## (010) Pr1 Ru1 Si2 surface [P21/m], 4.1 Å thick film
PBEsol+SOC results
net magnetic moment: 0.55 μB per atom

## half-Heusler MgPdSb
SevenNet-l3i5 (machine-learned potential) results
volume: 21.4 Å³ per atom

## Cr3 O8 Zn2 [C2/m]
PBEsol+SOC results
computed band gap: 0.00 eV

## Al3 Ga1 In4 Sb8 [Fmm2], In_Al^{0} defect (site 1 of 2), simulation box of 32 atoms
DFT-r2SCAN results
mean outward shift of the defect site's first shell of neighbours: 0.115 Å
largest shift of a host atom: 0.118 Å